Within EV93, Al3GaBAs5 (Imm2) is found to have a calculated energy band gap of 1.0 eV.
Within r²SCAN, yttrium lutetium sulfide (YLuS3) (Cmcm) is found to have a strong optical absorption onset E_onset at 10 μm⁻¹ of 3.072 eV, a reflectance (589 nm) of 24.31 %, a n at 589 nm of 2.945, a k (589 nm) of 0.032, a n at 193 nm of 2.065 and a k (193 nm) of 1.873.
Within r²SCAN, substitutional Be on the Ga site (Be_Ga) (next to 3 As and 1 P) in Ga8PAs7 (I-42m) (1 out of 16) is found to have a substitutional energy of 0.8 eV.
HfSiC2 (P-4m2) was studied in HSE, where its calculated widest band gap in the vicinity of the Fermi level equals 0.505 eV and its calculated ε(lowest unoccupied) − ε(highest occupied) equals 0.505 eV.
Within r²SCAN, Mg substituting for Ta (site 1 of 2) in 4Hb-TaS2 (P63/mmc) (1 in 12) is found to have a density of states within about 0.4 eV of the Fermi energy of 0.434 states/eV per atom.
barium tin germanide (Ba2SnGe) (Amm2) was studied in r²SCAN, where its a-axis length equals 4.511 angstrom, its b equals 5.250 angstrom, its c lattice constant equals 12.34 angstrom, its theoretical density equals 5.297 g/cm3, its average nearest-neighbour interatomic distance equals 3.191 angstrom and its shortest interatomic distance equals 2.822 angstrom.
Within HISS+SOC, the (100) surface plane of Cd5S4Se (I-4) (film 13.9 angstroms in thickness) is found to have a VBM depth below vacuum of 6.8 eV.
Ag5Te2Se (C2/c) was studied in HSE (remark: doubtful: it includes the strain energy of another functional's geometry), where its E_form equals -0.1 eV per atom.